PbIn2SrCl6 (space group R3); DFT-PBEsol; lowest optical phonon frequency at Γ (imaginary shown as negative): 43.99 cm⁻¹; mean high-frequency relative permittivity: 3.750; directionally averaged long-wavelength refractive index: 1.937; ne − no: -0.032
Pb3HgS2Se2 (space group Pmm2); DFT (LDA); lowest optical phonon frequency at Γ (imaginary shown as negative): 25.79 cm⁻¹
SnPbSSe (space group P2/m); SOGGA; lowest optical phonon frequency at Γ (imaginary shown as negative): -39.90 cm⁻¹
Hg5Mg2S7 (space group R3m); DFT-HSE06; lowest optical phonon frequency at Γ (imaginary shown as negative): 17.73 cm⁻¹
L12 SnPd3, +2.4% (001) biaxial strain; DFT-r2SCAN; lowest optical phonon frequency at Γ (imaginary shown as negative): 85.28 cm⁻¹
Cd2Mg2SSe3 (space group P3m1), +1% (11-20) biaxial strain; DFT-r2SCAN; lowest optical phonon frequency at Γ (imaginary shown as negative): 31.75 cm⁻¹; mean high-frequency relative permittivity: 5.004; directionally averaged long-wavelength refractive index: 2.237
orthorhombic tridymite (SiO2) (space group C2221), at 4.5 GPa; DFT-r2SCAN; lowest optical phonon frequency at Γ (imaginary shown as negative): 57.54 cm⁻¹
Nb4AsP3 (space group C2), +0.75% biaxial strain in the (001) plane; DFT-r2SCAN; lowest optical phonon frequency at Γ (imaginary shown as negative): 148.5 cm⁻¹
GdHBr2 (space group P63/mmc), cell parameters taken from ErHBr2; r2SCAN+D3(BJ); lowest optical phonon frequency at Γ (imaginary shown as negative): 19.04 cm⁻¹
CoAsO4 (space group C2/m), (100)-plane biaxial strain: +2.4%, cell clamped out of plane; rVV10; lowest optical phonon frequency at Γ (imaginary shown as negative): 189.5 cm⁻¹
SiSSe (space group Ima2), at 6 GPa; rVV10; lowest optical phonon frequency at Γ (imaginary shown as negative): 113.8 cm⁻¹
ordered OsSi0.75Ge0.25 (space group R3); DFT-PBEsol; lowest optical phonon frequency at Γ (imaginary shown as negative): 118.1 cm⁻¹
Sn2AlCuO6 (space group R3), at 8 GPa; DFT-PBEsol; lowest optical phonon frequency at Γ (imaginary shown as negative): 95.15 cm⁻¹
Al2BiLaO6 (space group R3), +3% (0001) biaxial strain; r2SCAN+D4; lowest optical phonon frequency at Γ (imaginary shown as negative): 68.45 cm⁻¹; mean high-frequency relative permittivity: 5.002; directionally averaged long-wavelength refractive index: 2.236; ne − no: -0.045
NbTaSiGe (space group Pmm2); DFT-HSE06; lowest optical phonon frequency at Γ (imaginary shown as negative): 132.7 cm⁻¹
BaCoSiO6 (space group P312); DFT-HSE06 (remark: not the ground state); lowest optical phonon frequency at Γ (imaginary shown as negative): 92.26 cm⁻¹
cubic perovskite lanthanum iron oxide; BLYP; lowest optical phonon frequency at Γ (imaginary shown as negative): 100.4 cm⁻¹
PtRh2Mo3 (space group P-6m2), cell parameters taken from Mo3Rh2Ni; MACE-MPA-0 (machine-learned potential); lowest optical phonon frequency at Γ (imaginary shown as negative): 71.40 cm⁻¹
WZr2N3 (space group P-3m1); PET-OMat-S (machine-learned potential); lowest optical phonon frequency at Γ (imaginary shown as negative): 113.5 cm⁻¹
CoCu5 (space group P4/mmm); DFT-HSE06 (remark: doubtful: the run may have ended in a false, metastable or unconverged electronic or spin state); lowest optical phonon frequency at Γ (imaginary shown as negative): -134.2 cm⁻¹
TiNaKRbOF5 (space group Imm2); DFT-PBEsol; lowest optical phonon frequency at Γ (imaginary shown as negative): 30.84 cm⁻¹
ordered In0.5Ga0.5S (space group R3m); rev-vdW-DF2; lowest optical phonon frequency at Γ (imaginary shown as negative): 56.04 cm⁻¹
Ta2V2C3 (space group R3m); PET-MAD-S 1.6 (machine-learned potential); lowest optical phonon frequency at Γ (imaginary shown as negative): 112.3 cm⁻¹
Sn2AgCsO3 (space group C2); MACE-MPA-0 (machine-learned potential); lowest optical phonon frequency at Γ (imaginary shown as negative): 34.30 cm⁻¹
AuNb4 (space group C2/m); DFT-HSE06; lowest optical phonon frequency at Γ (imaginary shown as negative): 62.53 cm⁻¹
ZrSi2CGe2 (space group Imm2), +1.5% (100) biaxial strain; PET-OMat-S (machine-learned potential); lowest optical phonon frequency at Γ (imaginary shown as negative): 55.43 cm⁻¹
TaHfScO6 (space group P42nm), under uniaxial strain of +1.5% in the [100] direction; DFT-r2SCAN; lowest optical phonon frequency at Γ (imaginary shown as negative): 63.24 cm⁻¹; mean high-frequency relative permittivity: 4.664; directionally averaged long-wavelength refractive index: 2.160
Ag3Ga (space group Pm-3m), +1.6% biaxial strain in the (111) plane; vdW-DF3-opt1; lowest optical phonon frequency at Γ (imaginary shown as negative): 78.31 cm⁻¹
AlNiMoTa (space group F-43m); SOGGA11; lowest optical phonon frequency at Γ (imaginary shown as negative): 155.8 cm⁻¹
MgBaTe2 (space group Cmcm); DFT-r2SCAN; lowest optical phonon frequency at Γ (imaginary shown as negative): -34.96 cm⁻¹
CdNa2STe (space group P3m1), +2.25% [1-100]/[0001] shear strain; SOGGA; lowest optical phonon frequency at Γ (imaginary shown as negative): 79.03 cm⁻¹
CaSr2BaO4 (space group Cmmm), -2.4% (001) biaxial strain; DFT-r2SCAN; lowest optical phonon frequency at Γ (imaginary shown as negative): 86.47 cm⁻¹; mean high-frequency relative permittivity: 3.694; directionally averaged long-wavelength refractive index: 1.922